Within r2SCAN+SOC, Pd6TiY [Pmm2, #25] (remark: doubtful: it includes the strain energy of another functional's geometry) is found to have an enthalpy of formation of -0.7 eV atom⁻¹.